r2SCAN+D4 predicts that Ge3P2Se3 (R3m) has a volume of 22.8 Å³ per atom.
r2SCAN+rVV10 gives β-BiTaO4 a ΔE_f of -2.47 eV/atom.
r2SCAN+U predicts that Fe2CrV3O12 (iron chromium vanadium oxide) (P-1) has a magnetic moment per atom of 0.00 μB/atom.
rev-vdW-DF2 gives a (10-12) slab of AlTe2 (aluminum telluride) (P-3m1) (remark: perhaps lowered by a distortion) a surface energy γ of 0.25 J m-2.
r2SCAN+rVV10 gives NaDyS2 (sodium dysprosium sulfide) (R-3m) (remark: 4f moments left out) a magnetic moment per atom of 0.00 μB/atom.
HSE06 hybrid DFT predicts that Sr7Bi2O12 (strontium bismuth oxide) (R32) has a calculated energy gap of 3.35 eV.
r2SCAN meta-GGA gives Zn2OH(OH) (Cmc21) a volume of 10.6 Å³ per atom.
r2SCANh gives AgPN2 (I-42d) a calculated energy gap of 3.19 eV.
r2SCAN meta-GGA gives a (331) slab of Ni-Ga-Al compound NiGaAl (F-43m) (nonmagnetic calculation) a surface energy γ of 1.54 J m-2.
r2SCAN+rVV10 gives Sn2Se3 (tin selenide) (P21/m) an elongation of the equilibrium crystal shape of 1.79, a flatness of the Wulff construction of 1.21, a dominant facet family's share of the equilibrium crystal shape (ECS) area of 33 %, a ⟨γ⟩_Wulff of 0.25 J m-2, a formation energy of a 5 nm nanoparticle of -0.364 eV/atom and an ECS sphericity of 0.83.
r2SCAN meta-GGA predicts that a (111) slab of LiRh2O4 (lithium rhodium oxide) (Fd-3m) has a surface energy γ of 1.33 J m-2.
r2SCAN meta-GGA predicts that the (10-1) surface of Mg4MnNbN6 (C2) has a surface energy γ of 1.05 J m-2.
r2SCAN+rVV10 gives Sr6Nb2O11 (P1) a mass density of 4.92 g cm⁻³, an energy above the lowest-energy combination of other phases of 70 meV/atom and a cohesive energy (E_coh) of 6.11 eV/atom.
r2SCAN+rVV10 predicts that NaAlGe (P4/nmm) has a mass density of 3.25 g cm⁻³, an energy above the lowest-energy combination of other phases of -120 meV/atom, a cohesive energy (E_coh) of 3.23 eV/atom and a DOS at the Fermi level of 0.10 per eV per atom.
HSE06 hybrid DFT predicts that Gd2WO6 (gadolinium tungsten oxide) (P212121) has a calculated E_g (direct) of 4.95 eV.
r2SCAN, against HSE06's band edges gives the Cl_i defect in wurtzite-derived ZnSiN2 a donor ionization energy ΔE_D from the conduction band edge of 1.52 eV, an acceptor level above the VBM of 3.34 eV and a deepest defect level measured from the nearest band edge of 1.52 eV.
HSE06 hybrid DFT predicts that Na3Ge3TaSi2O14 (P1) has a calculated energy gap of 4.93 eV.
DFT (PBEsol) gives the Ba-Sc-Ru compound BaSc5Ru4 (P4/nmm) a ΔE_f of -0.41 eV/atom.
r2SCAN+rVV10 gives BaLa2O2N (P-3m1) a calculated energy gap of 0.00 eV.
r2SCAN meta-GGA gives Ca8Pa7TeF48 (I4mm) a ΔE_f of -4.00 eV/atom.
r2SCAN meta-GGA predicts that Na22Ge4S9 (P1) has a ΔE_f of -0.96 eV/atom.
r2SCAN meta-GGA gives a (11-2) slab of Ca2AuAs (calcium gold arsenide) (P21/m) a surface energy γ of 0.65 J m-2.
r2SCAN+rVV10 gives AgScHf2S6 (P-31m) a magnetic moment per atom of 0.00 μB/atom.
HSE06 hybrid DFT gives Ag2ZrO3 (C2/m) a calculated energy gap of 2.81 eV.